We ran rev-vdW-DF2 on a single Ta adatom on Si(111), with one CH3 on each top Si atom (prior to any reaction with the substrate) (remark: the same calculation in r2SCAN+rVV10 missed its lab check; may include a change of the surface itself; rests on an intact structure that is metastable against reacting with the surface; a lower structure may have been missed) and found that its binding energy relative to the free atom (positive = bound) is 0.19 eV.